Computed values

We ran r2SCAN on MgZnSe2 [Pna21] and found that its formation enthalpy is -1.15 eV atom⁻¹. When Ca3Hf2ZrN6 [C2/m, #12] is calculated with SOGGA, the formation enthalpy is -1.71 eV atom⁻¹. We ran r2SCAN-L on HfGaAl2 [I4/mmm] and found that its formation enthalpy is -0.41 eV atom⁻¹. When Si3H12GaN [R3m, #160] is calculated with rVV10, the formation enthalpy is -0.06 eV atom⁻¹. When KRhSSe [R3m, #160] is calculated with N12, the formation enthalpy is -0.64 eV atom⁻¹. We ran PET-OMat-S (machine-learned potential) on Cs3Au2Br [Immm] and found that its formation enthalpy is -0.86 eV atom⁻¹. When SrZnSi [P6_3/mmc, #194] is calculated with MACE-MPA-0 (machine-learned potential), the formation enthalpy is -0.43 eV atom⁻¹. When ordered Rb0.8Cs0.2H [R-3m, #166] is calculated with TM, the formation enthalpy is -0.22 eV atom⁻¹. We ran PBEsol on ordered GaAlSTe0.5Se1.5 [P1, #1] and found that its formation enthalpy is -0.68 eV atom⁻¹. When NbRu3Co2 [P-6m2, #187] is calculated with AM05, the formation enthalpy is 0.19 eV atom⁻¹. We ran PET-OMat-S (machine-learned potential) on CdPb3Sn2Se4Te2 [C2, #5] and found that its formation enthalpy is -0.44 eV atom⁻¹. We ran PBEsol+D3(BJ) on ordered Cd0.5Zn0.5Te [R3m, #160] and found that its formation enthalpy is -0.28 eV atom⁻¹.